Simulation summary

Au3SbBi2 (Cmcm), (100) surface, 20.4 Å film by BEEF-vdW (remark: doubtful: it includes the strain energy of another functional's geometry) => surface energy 0.53 J/m2
KNaZnO$_{2}$ (001) surface (C2/c), 8.9 Å film by r2SCAN+D4 => surface energy 0.62 J/m2
ScPdIn$_{2}$ (001) surface (Cmcm), 7.3 Å film by PBEsol => surface energy 1.39 J/m2
Zn3SSeTe (Imm2), (100) surface, 8.1 Å film by r2SCAN => surface energy 0.36 J/m2
Ti$_{4}$IrCu (110) surface (P4/mmm), 6.4 Å film by LDA (remark: doubtful: it includes the strain energy of another functional's geometry) => surface energy 2.53 J/m2
hexagonal HfB$_{2}$ (11$\bar{2}$0) surface, 6.3 Å film by r2SCAN => surface energy 3.73 J/m2
MgZnO2 (Pna21), (100) surface, 8.5 Å film by PBEsol+D3 (remark: doubtful: it includes the strain energy of another functional's geometry) => surface energy 1.60 J/m2
Bi$_{2}$O$_{2}$S (001) surface (Pnnm), 7.6 Å film by HSE06 => surface energy 0.44 J/m2
Hf$_{3}$IrAl$_{3}$Si$_{2}$ (10$\bar{1}$0) surface (P$\bar{6}$2m), 11.3 Å film by HSE06 (remark: doubtful: it includes the strain energy of another functional's geometry) => surface energy 1.52 J/m2
BaMgAgGe2 (I-4m2), (100) surface, 4.5 Å film by HSE06 (remark: doubtful: it includes the strain energy of another functional's geometry) => surface energy 0.81 J/m2
LiFePb$_{2}$O$_{6}$ (010) surface (C2/c), 7.9 Å film by HSE06 (remark: not the ground state; doubtful: it includes the strain energy of another functional's geometry) => surface energy 1.24 J/m2
Pb$_{2}$HgO$_{2}$Cl$_{2}$ (010) surface (C2/m), 7.8 Å film by SevenNet-l3i5 (machine-learned potential) => surface energy 0.22 J/m2
Y6Zn5Al (Cmmm), (010) surface, 15.0 Å film by optPBE-vdW (remark: doubtful: it includes the strain energy of another functional's geometry) => surface energy 1.10 J/m2
antifluorite Mg$_{2}$C (111) surface, 15.7 Å film by WC (remark: doubtful: it includes the strain energy of another functional's geometry) => surface energy 0.94 J/m2
SrYZn$_{2}$Ga$_{2}$ (11$\bar{2}$0) surface (P$\bar{3}$m1), 4.4 Å film by r2SCAN => surface energy 1.13 J/m2
NiAgCu$_{4}$ (10$\bar{1}$0) surface (P$\bar{3}$m1), 9.0 Å film by HSE06 (remark: doubtful: it includes the strain energy of another functional's geometry) => surface energy 1.12 J/m2